First-principles data

- La2CaTe4 [I-42d, #122]: r²SCAN+rVV10 net magnetization 0.00 Bohr magnetons per atom
- ordered FeGa0.5Al0.5 [Pmmm, #47]: r2SCAN net magnetization 0.00 Bohr magnetons per atom
- orthorhombic SrGe2: r2SCAN net magnetization 0.00 Bohr magnetons per atom
- Ca7Ge3N2 [I4/mmm, #139]: r2SCAN net magnetization 0.00 Bohr magnetons per atom
- Mo3Sr4O10 [I4/mmm, #139]: r2SCAN net magnetization 0.00 Bohr magnetons per atom
- Pb2PtNa [Cmcm, #63]: r2SCAN net magnetization 0.00 Bohr magnetons per atom
- CoDy3O6 [Cmc21, #36]: r²SCAN+U (remark: 4f moments left out) net magnetization 0.40 Bohr magnetons per atom
- PdCuS2 [Pmna, #53]: r2SCAN net magnetization 0.00 Bohr magnetons per atom
- Ni5Fe7 [C2/m, #12]: r2SCAN net magnetization 1.93 Bohr magnetons per atom
- beta-GaLiO2: r2SCAN net magnetization 0.00 Bohr magnetons per atom
- NdP5 [P21/m, #11]: r2SCAN (remark: 4f moments left out) net magnetization 0.00 Bohr magnetons per atom
- Sr4Cr3O9 [C2]: r²SCAN+U net magnetization 0.00 Bohr magnetons per atom
- orthorhombic CrErO3: r²SCAN+U (remark: 4f moments left out) net magnetization 0.00 Bohr magnetons per atom
- SnSiTe3 [P-31m, #162]: r2SCAN net magnetization 0.00 Bohr magnetons per atom
- MgRb6Br8 [Fm-3m, #225]: r2SCAN net magnetization 0.00 Bohr magnetons per atom
- Sc2O3 [R-3c, #167]: SCAN net magnetization 0.00 Bohr magnetons per atom
- Li5Mn6O12 [P1]: HSE06 net magnetization 0.00 Bohr magnetons per atom
- IrTi3N [Imma, #74]: r2SCAN net magnetization 0.00 Bohr magnetons per atom
- Fe3PbSi2 [P6/mmm]: r2SCAN net magnetization 0.00 Bohr magnetons per atom
- CdSnGeAsP [P1]: r²SCAN+rVV10 net magnetization 0.00 Bohr magnetons per atom
- Bi2O2Te [I4/mmm, #139]: r2SCAN net magnetization 0.00 Bohr magnetons per atom
- Rb2SnI6 [Fm-3m]: r²SCAN+rVV10 net magnetization 0.00 Bohr magnetons per atom
- AlI3O9 [P63, #173]: r2SCAN net magnetization 0.00 Bohr magnetons per atom
- ThNiSn [F-43m]: r²SCAN+rVV10 net magnetization 0.00 Bohr magnetons per atom